Compound  Space group  Method  Result
Ba8Zr3Sb4O24  I4/mmm  r²SCAN  Ba root mean square displacement (1D RMSD) at 0 K 0.036 angstrom; Zr root mean square displacement (1D RMSD) at 0 K 0.031 angstrom; Sb root mean square displacement (1D RMSD) at 0 K 0.028 angstrom; O root mean square displacement (1D RMSD) at 0 K 0.059 angstrom
TiAl$_2$Cl$_8$  C2/c  r2SCAN+U+rVV10  Al root mean square displacement (1D RMSD) at 0 K 0.059 angstrom; Ti root mean square displacement (1D RMSD) at 0 K 0.055 angstrom; Cl root mean square displacement (1D RMSD) at 0 K 0.066 angstrom
ScCuAgF$_6$  C2/c  r²SCAN  Ag root mean square displacement (1D RMSD) at 0 K 0.049 angstrom; Cu root mean square displacement (1D RMSD) at 0 K 0.049 angstrom; Sc root mean square displacement (1D RMSD) at 0 K 0.049 angstrom; F root mean square displacement (1D RMSD) at 0 K 0.071 angstrom
sperrylite (PtAs$_2$)  -  r²SCAN  Pt root mean square displacement (1D RMSD) at 0 K 0.026 angstrom; As root mean square displacement (1D RMSD) at 0 K 0.034 angstrom
Ba3AlN3  P63/m  r²SCAN  Ba root mean square displacement (1D RMSD) at 0 K 0.041 angstrom; Al root mean square displacement (1D RMSD) at 0 K 0.051 angstrom; N root mean square displacement (1D RMSD) at 0 K 0.068 angstrom
CdSnSb2  I-42d  r2SCAN+rVV10  Cd root mean square displacement (1D RMSD) at 0 K 0.048 angstrom; Sn root mean square displacement (1D RMSD) at 0 K 0.042 angstrom; Sb root mean square displacement (1D RMSD) at 0 K 0.042 angstrom
CoP$_2$O$_6$  C2/c  r2SCAN+U  Co root mean square displacement (1D RMSD) at 0 K 0.041 angstrom; P root mean square displacement (1D RMSD) at 0 K 0.041 angstrom; O root mean square displacement (1D RMSD) at 0 K 0.060 angstrom
CuBiSrS$_3$  P2$_1$/m  r²SCAN  Sr root mean square displacement (1D RMSD) at 0 K 0.045 angstrom; Bi root mean square displacement (1D RMSD) at 0 K 0.036 angstrom; Cu root mean square displacement (1D RMSD) at 0 K 0.057 angstrom; S root mean square displacement (1D RMSD) at 0 K 0.054 angstrom
GaFeTeO$_6$  P-31c  r2SCAN+U  Fe root mean square displacement (1D RMSD) at 0 K 0.039 angstrom; Ga root mean square displacement (1D RMSD) at 0 K 0.036 angstrom; Te root mean square displacement (1D RMSD) at 0 K 0.027 angstrom; O root mean square displacement (1D RMSD) at 0 K 0.051 angstrom
skutterudite EuFe$_{4}$Sb$_{12}$  -  r²SCAN  Eu root mean square displacement (1D RMSD) at 0 K 0.043 angstrom; Fe root mean square displacement (1D RMSD) at 0 K 0.038 angstrom; Sb root mean square displacement (1D RMSD) at 0 K 0.036 angstrom
YF$_3$  P6$_3$/m  r²SCAN  Y root mean square displacement (1D RMSD) at 0 K 0.035 angstrom; F root mean square displacement (1D RMSD) at 0 K 0.058 angstrom
CaLa2TiO6  P21/c  r²SCAN  Ca root mean square displacement (1D RMSD) at 0 K 0.043 angstrom; La root mean square displacement (1D RMSD) at 0 K 0.035 angstrom; Ti root mean square displacement (1D RMSD) at 0 K 0.039 angstrom; O root mean square displacement (1D RMSD) at 0 K 0.060 angstrom
CuCrZrS4  Cm  r²SCAN  Cu root mean square displacement (1D RMSD) at 0 K 0.053 angstrom; Cr root mean square displacement (1D RMSD) at 0 K 0.043 angstrom; Zr root mean square displacement (1D RMSD) at 0 K 0.042 angstrom; S root mean square displacement (1D RMSD) at 0 K 0.049 angstrom
magnesite (MgCO$_3$)  R-3c  r²SCAN  Mg root mean square displacement (1D RMSD) at 0 K 0.051 angstrom; C root mean square displacement (1D RMSD) at 0 K 0.048 angstrom; O root mean square displacement (1D RMSD) at 0 K 0.055 angstrom
Al4SnO7  Pmn21  r²SCAN  Al root mean square displacement (1D RMSD) at 0 K 0.045 angstrom; Sn root mean square displacement (1D RMSD) at 0 K 0.038 angstrom; O root mean square displacement (1D RMSD) at 0 K 0.058 angstrom
Ba3Sr3As4P2  P-62m  r2SCAN+rVV10  Ba root mean square displacement (1D RMSD) at 0 K 0.039 angstrom; Sr root mean square displacement (1D RMSD) at 0 K 0.044 angstrom; As root mean square displacement (1D RMSD) at 0 K 0.046 angstrom; P root mean square displacement (1D RMSD) at 0 K 0.056 angstrom
Al$_5$W  P6$_3$22  r²SCAN  W root mean square displacement (1D RMSD) at 0 K 0.027 angstrom; Al root mean square displacement (1D RMSD) at 0 K 0.050 angstrom
TiMnSr$_2$O$_6$  P4/mmm  r2SCAN+U  Sr root mean square displacement (1D RMSD) at 0 K 0.039 angstrom; Mn root mean square displacement (1D RMSD) at 0 K 0.034 angstrom; Ti root mean square displacement (1D RMSD) at 0 K 0.037 angstrom; O root mean square displacement (1D RMSD) at 0 K 0.058 angstrom
Fe$_2$Sr$_3$O$_5$Cl$_2$  I4/mmm  r2SCAN+U  Sr root mean square displacement (1D RMSD) at 0 K 0.043 angstrom; Fe root mean square displacement (1D RMSD) at 0 K 0.038 angstrom; O root mean square displacement (1D RMSD) at 0 K 0.061 angstrom; Cl root mean square displacement (1D RMSD) at 0 K 0.056 angstrom
Sr2FeO3Br  P4/nmm  r2SCAN+U+rVV10  Sr root mean square displacement (1D RMSD) at 0 K 0.040 angstrom; Fe root mean square displacement (1D RMSD) at 0 K 0.038 angstrom; O root mean square displacement (1D RMSD) at 0 K 0.060 angstrom; Br root mean square displacement (1D RMSD) at 0 K 0.046 angstrom
Ti$_3$Ba$_4$O$_{10}$  Fmm2  r²SCAN  Ba root mean square displacement (1D RMSD) at 0 K 0.035 angstrom; Ti root mean square displacement (1D RMSD) at 0 K 0.039 angstrom; O root mean square displacement (1D RMSD) at 0 K 0.058 angstrom
Al$_3$Li$_4$Ge$_3$O$_{12}$Cl  P-43n  r²SCAN  Li root mean square displacement (1D RMSD) at 0 K 0.088 angstrom; Al root mean square displacement (1D RMSD) at 0 K 0.045 angstrom; Ge root mean square displacement (1D RMSD) at 0 K 0.037 angstrom; O root mean square displacement (1D RMSD) at 0 K 0.058 angstrom; Cl root mean square displacement (1D RMSD) at 0 K 0.068 angstrom
ZrP$_2$S$_7$  Fddd  r2SCAN+rVV10  Zr root mean square displacement (1D RMSD) at 0 K 0.039 angstrom; P root mean square displacement (1D RMSD) at 0 K 0.048 angstrom; S root mean square displacement (1D RMSD) at 0 K 0.055 angstrom
RhGaMgO$_4$  Imma  r²SCAN  Mg root mean square displacement (1D RMSD) at 0 K 0.048 angstrom; Ga root mean square displacement (1D RMSD) at 0 K 0.035 angstrom; Rh root mean square displacement (1D RMSD) at 0 K 0.028 angstrom; O root mean square displacement (1D RMSD) at 0 K 0.050 angstrom
Sr3Ir4Sn4  I-43m  r²SCAN  Sr root mean square displacement (1D RMSD) at 0 K 0.048 angstrom; Ir root mean square displacement (1D RMSD) at 0 K 0.030 angstrom; Sn root mean square displacement (1D RMSD) at 0 K 0.036 angstrom
In$_2$Mg$_2$SeS$_4$  P-3m1  r2SCAN+rVV10  Mg root mean square displacement (1D RMSD) at 0 K 0.062 angstrom; In root mean square displacement (1D RMSD) at 0 K 0.042 angstrom; Se root mean square displacement (1D RMSD) at 0 K 0.044 angstrom; S root mean square displacement (1D RMSD) at 0 K 0.054 angstrom
BaMg$_3$C$_4$O$_{12}$  R32  r²SCAN  Ba root mean square displacement (1D RMSD) at 0 K 0.038 angstrom; Mg root mean square displacement (1D RMSD) at 0 K 0.052 angstrom; C root mean square displacement (1D RMSD) at 0 K 0.051 angstrom; O root mean square displacement (1D RMSD) at 0 K 0.061 angstrom
TaY$_2$LaO$_7$  Cmcm  r²SCAN  La root mean square displacement (1D RMSD) at 0 K 0.033 angstrom; Y root mean square displacement (1D RMSD) at 0 K 0.035 angstrom; Ta root mean square displacement (1D RMSD) at 0 K 0.027 angstrom; O root mean square displacement (1D RMSD) at 0 K 0.056 angstrom
Rb2HfF6  P-3m1  r²SCAN  Rb root mean square displacement (1D RMSD) at 0 K 0.053 angstrom; Hf root mean square displacement (1D RMSD) at 0 K 0.036 angstrom; F root mean square displacement (1D RMSD) at 0 K 0.076 angstrom
ruarsite (RuAsS)  -  r²SCAN  Ru root mean square displacement (1D RMSD) at 0 K 0.029 angstrom; As root mean square displacement (1D RMSD) at 0 K 0.035 angstrom; S root mean square displacement (1D RMSD) at 0 K 0.041 angstrom
Zn$_2$SiSe$_4$  I-42m  r²SCAN  Zn root mean square displacement (1D RMSD) at 0 K 0.049 angstrom; Si root mean square displacement (1D RMSD) at 0 K 0.048 angstrom; Se root mean square displacement (1D RMSD) at 0 K 0.043 angstrom
BaC$_2$S$_2$O$_6$F$_6$  C2/c  r2SCAN+rVV10  Ba root mean square displacement (1D RMSD) at 0 K 0.042 angstrom; C root mean square displacement (1D RMSD) at 0 K 0.064 angstrom; S root mean square displacement (1D RMSD) at 0 K 0.048 angstrom; O root mean square displacement (1D RMSD) at 0 K 0.069 angstrom; F root mean square displacement (1D RMSD) at 0 K 0.085 angstrom